Simulation summary

compound  system  functional  remark  result
4-layer stack of BN in Ab Bc Ca Ac stacking  sites lettered from the bottom, anions in capitals  rev-vdW-DF2 with spin-orbit coupling  not checked against measurements  wavefunction weight on layer 1 from the bottom at the conduction band edge Ec 4 %; wavefunction weight on layer 2 from the bottom at the conduction band edge Ec 20 %; wavefunction weight on layer 3 from the bottom at the conduction band edge Ec 48 %; wavefunction weight on layer 4 from the bottom at the conduction band edge Ec 28 %
gaseous Ru(CO)4(PH3)  name: tetracarbonyl(phosphine)ruthenium  ωB97M-V//ωB97X-D3(BJ)  not checked against measurements  ionisation energy (vertical) 7.85 eV; adiabatic ionization potential 6.90 eV
4H-silicon carbide  N_{i}-N_{i} complex, 4H polytype, charge +1, spin 1/2, about C1 symmetry  DD-PBE0 on HSE06 geometries  this charge is never the stable one  total spin population on the C atoms 0.41 electrons; total spin population on the N atoms 0.36 electrons; total spin population on the Si atoms 0.22 electrons
single gas-phase pair of neutral B and Tl atoms  lowest electronic state found, the interaction energy over the bare nuclei's repulsion  scalar-relativistic r2SCAN  not checked against measurements  Coulomb screening factor for atoms 0.2 Å apart 0.221; Coulomb screening factor for atoms 0.25 Å apart 0.171; Coulomb screening factor for atoms 0.3 Å apart 0.135; Coulomb screening factor for atoms 0.35 Å apart 0.107; Coulomb screening factor for atoms 0.4 Å apart 0.0861; Coulomb screening factor for atoms 0.45 Å apart 0.0700